Simulation summary

orthorhombic TiTaSiGe (space group No. 47), biaxially strained by -1.5% in the (001) plane by AM05 => computed band gap 0.00 eV
HfTi2GeO8 (space group Pmmm) by GGA-PBEsol => unit cell dimension a 3.005 Å, b-axis length 6.555 Å, unit-cell edge length c 6.566 Å, density 6.097 g/cm^3, average distance from each atom to its closest neighbor 1.951 Å